Computed values

PET-MAD-S 1.6 (machine-learned potential) run on orthorhombic Ga2AlAsSb2 [Imm2, #44], ε_biax = -2% in the (001) plane finished: strain energy = 5.933 meV/atom, half-trace of the in-plane stress tensor (compression negative) = -1.829 GPa
GGA-PBE run on tetragonal Hg2SeS [P-4m2, #115], ε_biax = -3.6% in the (100) plane finished: strain energy = 16.98 meV/atom, half-trace of the in-plane stress tensor (compression negative) = -2.592 GPa
GGA-PBEsol run on monoclinic HfWO4 [P21, #4], +1.5% shear deformation between [100] and [010] finished: strain energy = 0.895 meV/atom, shear stress = 1.776 GPa
PET-OMat-S (machine-learned potential) run on rhombohedral Sn3Si5 [R3m, #160], ε_biax = -1% in the (0001) plane finished: strain energy = 2.316 meV/atom, half-trace of the in-plane stress tensor (compression negative) = -1.435 GPa
r²SCAN run on monoclinic Ga3AsP2O12 [C2, #5], ε_biax = +1.6% in the (100) plane finished: strain energy = 1.760 meV/atom, half-trace of the in-plane stress tensor (compression negative) = 1.333 GPa
r²SCAN run on monoclinic HfZrGe2O8 [P2, #3], ε_biax = +0.5% in the (100) plane finished: strain energy = 0.357 meV/atom, half-trace of the in-plane stress tensor (compression negative) = 1.096 GPa
MACE-MPA-0 (machine-learned potential) run on Ag3Cu2NiSn2 [Pmm2], -0.75% biaxial strain in the (001) plane finished: strain energy = 0.564 meV/atom, half-trace of the in-plane stress tensor (compression negative) = -0.715 GPa
PET-OMat-S (machine-learned potential) run on PtSSe, 2D form, +3% in-plane biaxial strain finished: strain energy = 18.58 meV/atom, mean in-plane 2D stress (positive = tensile) = 2.437 N/m